First-principles data

GGA-PBEsol predicts that the (110) facet of Al₂PSb [#122] (slab thickness = 8.2 Å) has a calculated E_gap of 0.90 eV.
HSE predicts that the (010) surface of Ga2AlPAs2 [Imm2] (17.8 Å film) has a nearest-neighbor distance averaged over all atoms of 2.393 Å, a film thickness t from the outermost nuclear positions of 16.29 Å and a shortest nearest-neighbor distance of 2.336 Å.